First-principles data

Cd5Se2Te5Zn2 [R3m], +2.4% uniaxial strain along [0001]; GGA-PBEsol (remark: doubtful: the gap is so narrow that the bands may be crossed or inverted); calculated smallest direct gap: 0.055 eV